Calculated properties

Formula, Symmetry, Case, Method, Remark, Result
stannite Cu2CdGeSe4, "I-42m, tetragonal", -3.6% (001) biaxial strain, PET-OMAD-S (machine-learned potential), -, lowest optical phonon at the zone centre (negative if imaginary) 44.65 cm⁻¹
HfMo3, "P4/mmm, tetragonal", -, HSE06, -, lowest optical phonon at the zone centre (negative if imaginary) 146.5 cm⁻¹
Ni4BC, "P4/mmm, tetragonal", -, PET-OMat-S (machine-learned potential), -, lowest optical phonon at the zone centre (negative if imaginary) 76.09 cm⁻¹
MgAs4O8, "P-1, triclinic", -, HSE06, doubtful: it relaxed to a cell whose proportions differ from the given one's by over 8%, lowest optical phonon at the zone centre (negative if imaginary) -211.0 cm⁻¹
BaSrAgBi, "F-43m, cubic", 2 GPa, GAM, -, lowest optical phonon at the zone centre (negative if imaginary) 66.53 cm⁻¹
Pt6AuAs, Fm-3m, -, PBEsol, -, lowest optical phonon at the zone centre (negative if imaginary) -96.99 cm⁻¹
K2Ca2AsP, P-4m2, -, r2SCAN, -, lowest optical phonon at the zone centre (negative if imaginary) 71.17 cm⁻¹; mean electronic relative permittivity 5.247; long-wavelength refractive index (mean over directions) 2.291
Ni4Au, "R-3m, rhombohedral", -, PBEsol, -, lowest optical phonon at the zone centre (negative if imaginary) 58.28 cm⁻¹
TiO2, "C2/m, monoclinic", -, HSE06, -, lowest optical phonon at the zone centre (negative if imaginary) 145.4 cm⁻¹
NiGaAl, "F-43m, cubic", -, HISS, -, lowest optical phonon at the zone centre (negative if imaginary) 212.9 cm⁻¹
RbScTe2, "R-3m, rhombohedral", uniaxial strain ∥ [1-100]: +0.5%, r2SCAN, -, lowest optical phonon at the zone centre (negative if imaginary) 67.54 cm⁻¹; mean electronic relative permittivity 6.870; long-wavelength refractive index (mean over directions) 2.621
hcp Cd, -, uniaxial strain ∥ [11-20]: -2.25%, r2SCAN, -, lowest optical phonon at the zone centre (negative if imaginary) 30.73 cm⁻¹
CaCl2-type PtO2, -, uniaxial strain ∥ [001]: -1.5%, r2SCAN, -, lowest optical phonon at the zone centre (negative if imaginary) 176.6 cm⁻¹
Mg2ZnO3, "Immm, orthorhombic", 4 GPa, PBEsol, -, lowest optical phonon at the zone centre (negative if imaginary) 167.7 cm⁻¹; mean lattice thermal conductivity at 300 K 20.62 W/(m K); mean lattice thermal conductivity at 300 K with a single isotope of each element 21.21 W/(m K)
rock-salt HfC, -, +3% (111) biaxial strain, PBEsol, -, lowest optical phonon at the zone centre (negative if imaginary) 388.1 cm⁻¹
FePd, "I4_1/amd, tetragonal", +0.5% (001) biaxial strain, PET-OMat-S (machine-learned potential), -, lowest optical phonon at the zone centre (negative if imaginary) 152.8 cm⁻¹
Mn2FeSi, "F-43m, cubic", at the lattice parameters of Mn2FeGe, PET-OMat-S (machine-learned potential), -, lowest optical phonon at the zone centre (negative if imaginary) 224.5 cm⁻¹
Mn3PtN antiperovskite, -, at the lattice parameters of Mn3CuN, r2SCAN, -, lowest optical phonon at the zone centre (negative if imaginary) 144.5 cm⁻¹
MgZnRb2F6, Fm-3m, -, PBEsol, -, lowest optical phonon at the zone centre (negative if imaginary) 105.4 cm⁻¹; mean electronic relative permittivity 2.378; long-wavelength refractive index (mean over directions) 1.542; birefringence (extraordinary less ordinary index) 0.000
Mg3ZrSc2Pd6, "Immm, orthorhombic", -, PET-OMAD-S (machine-learned potential), -, lowest optical phonon at the zone centre (negative if imaginary) 58.60 cm⁻¹
Hf2WS3Te3, "P3m1, trigonal", -, rVV10, -, lowest optical phonon at the zone centre (negative if imaginary) 18.63 cm⁻¹
BaLaCoO4, I4mm, -, MACE-MPA-0 (machine-learned potential), -, lowest optical phonon at the zone centre (negative if imaginary) 62.23 cm⁻¹
MnNi5, "Cmmm, orthorhombic", shear strain of +2.25% between the [100] and [010] directions, MEAM (force field), -, lowest optical phonon at the zone centre (negative if imaginary) 179.9 cm⁻¹
VRuCoSi3, R3m, +1% biaxial strain in the (0001) plane, PBEsol, -, lowest optical phonon at the zone centre (negative if imaginary) 142.4 cm⁻¹
CdZn5S4Te2, "P3m1, trigonal", -, Stillinger-Weber (force field), -, lowest optical phonon at the zone centre (negative if imaginary) 37.49 cm⁻¹
Ti2AgAl3, Cmmm, -, PBEsol, -, lowest optical phonon at the zone centre (negative if imaginary) 117.0 cm⁻¹
Al2BAs3, "I-4m2, tetragonal", -, LDA, -, lowest optical phonon at the zone centre (negative if imaginary) 82.28 cm⁻¹
BaGeAs2O8, "C2/m, monoclinic", -1% (001) biaxial strain, SevenNet-l3i5+D3(BJ) (machine-learned potential), -, lowest optical phonon at the zone centre (negative if imaginary) 66.17 cm⁻¹
MnCo7, "Fm-3m, cubic", -, HSE06, -, lowest optical phonon at the zone centre (negative if imaginary) 147.2 cm⁻¹
Rb2NaMgF6, "Fm-3m, cubic", -, r2SCAN, -, lowest optical phonon at the zone centre (negative if imaginary) 90.48 cm⁻¹
TiS3, Cmcm, +0.75% biaxial strain in the (010) plane, rVV10, -, lowest optical phonon at the zone centre (negative if imaginary) 64.37 cm⁻¹
ordered In0.75Al0.25As, "R3m, rhombohedral", uniaxial strain ∥ [11-20]: +0.8%, r2SCAN, -, lowest optical phonon at the zone centre (negative if imaginary) 38.18 cm⁻¹